a-In-Zn-O (In:Zn = 1:3) containing an F_i defect, charge state -1, fluoride ion, F–Zn bond lengths 2.03, 2.09 and 2.26 Å by DFT-r2SCAN (remark: a learned potential made the glass) → highest harmonic vibrational frequency of the defect atoms (host fixed) 354 cm⁻¹, Bader effective charge of that F -0.81 e
the reaction AlHCl2* → AlHCl* + Cl* on Al3Ta(110) by non-spin-polarized r2SCAN+rVV10//rev-vdW-DF2 (remark: the same calculation in rev-vdW-DF2 missed its lab check; these minima needn't be the lowest) → forward E<sub>b</sub> with the local minimum just ahead of the TS on the path as initial state 0.605 eV, reverse barrier height measured from the first local minimum past the saddle point 0.011 eV